DFT results

Formula	System	Theory	Remark	Result
otherwise Br-terminated Si(001)-(2×1)	reaction GeH4(g) → GeH3* + H* (dissociative adsorption) at the two atoms of one dimer (bare Si and bare Si), cell cross-section 2.36 nm² parallel to the surface	transition-state theory on rev-vdW-DF2//r2SCAN+rVV10	r2SCAN+rVV10 missed its lab check on barriers	base-10 logarithm of the per-site rate (s⁻¹, per free site) of barrier crossing from the gas at 1 Torr and 400 °C 4.4; base-10 logarithm of the per-site rate (s⁻¹, per free site) of barrier crossing from the gas at 1 Torr and 600 °C 4.1; base-10 logarithm of the per-site rate (s⁻¹, per free site) of barrier crossing from the gas at 1 Torr and 800 °C 3.9; base-10 logarithm of the per-site rate (s⁻¹, per free site) of barrier crossing from the gas at 1 Torr and 1000 °C 3.8; common logarithm of the rate constant in s⁻¹ for the adsorbed reactant to cross the barrier at 400 °C 10.6; common logarithm of the rate constant in s⁻¹ for the adsorbed reactant to cross the barrier at 600 °C 11.0
H2S adsorbed on chlorinated α-Al2O3(0001), with 5.1 terminal Cl and 5.1 bridging OH per nm²	coverage 0.73 × 10¹⁴ cm⁻², molecular state	ωB97M-V//r2SCAN+rVV10	not checked against measurements	adsorption energy E_ads (negative = exothermic) -0.39 eV